Simulation summary

Calculations on Ca2NiIrSn2 (Ibam, orthorhombic) with DFT (r2SCAN) yield a mean Bader atomic volume of calcium of 15.1 Å3, a mean Bader atomic volume of nickel of 16.3 Å3, a mean Bader atomic volume of iridium of 24.5 Å3 and a mean Bader atomic volume of tin of 33.0 Å3.